Calculated properties

| formula | symmetry | method | result | measured |
|---|---|---|---|---|
| C20H12ClFO2S | P-1, #2 | DFT-HSE06 | calculated minimum vertical gap between the valence and conduction bands 3.31 eV; calculated Eg (with SOC) 3.21 eV | - |
| WO3 | P-42_1m, #113 | DFT-HSE06 | calculated minimum vertical gap between the valence and conduction bands 2.50 eV; calculated Eg (with SOC) 2.43 eV; calculated lowest direct bandgap including spin-orbit interaction 2.43 eV | WO3 (P21/c): smallest direct gap = 3.5 eV (direct optical gap, photoelectrochemical); WO3 (phase not stated): band gap = 2.8 eV (orthorhombic) |
| CuP10 | P-1, #2 | DFT-HSE06 | calculated minimum vertical gap between the valence and conduction bands 1.72 eV; calculated Eg (with SOC) 1.67 eV | - |
| C12H10BiBr3N2 | P-1 | DFT-HSE06 | calculated minimum vertical gap between the valence and conduction bands 3.08 eV; calculated Eg (with SOC) 2.91 eV; calculated lowest direct bandgap including spin-orbit interaction 2.99 eV | - |
| CeCaNaCl6 | P-31c, #163 | DFT-HSE06 | calculated minimum vertical gap between the valence and conduction bands 4.85 eV | - |
| NiMg2H4 | C2/c, #15 | DFT-HSE06 | calculated minimum vertical gap between the valence and conduction bands 2.62 eV; calculated Eg (with SOC) 2.48 eV | band gap = 1.68 eV (low-temperature monoclinic, powder, resistivity and reflection) |
| SnCrTl2F6 | Pmmn, #59 | r2SCAN+U | calculated minimum vertical gap between the valence and conduction bands 1.13 eV; calculated Eg (with SOC) 1.01 eV | - |
| C7H12ClO6P | P-1, #2 | DFT-HSE06 | calculated minimum vertical gap between the valence and conduction bands 5.34 eV; calculated Eg (with SOC) 5.30 eV | - |
| Cd2GeBr6 | P-31m, #162 | DFT-HSE06 | calculated minimum vertical gap between the valence and conduction bands 3.87 eV; calculated Eg (with SOC) 3.27 eV | - |
| Ti2In3FeO10 | P2_1, #4 | DFT-HSE06 | calculated minimum vertical gap between the valence and conduction bands 3.64 eV | - |
| Cr4SiSe8 | F-43m, #216 | DFT-HSE06 | calculated minimum vertical gap between the valence and conduction bands 0.76 eV | - |
| RbAgCuF6 | C2 | DFT-HSE06 | calculated minimum vertical gap between the valence and conduction bands 2.64 eV | - |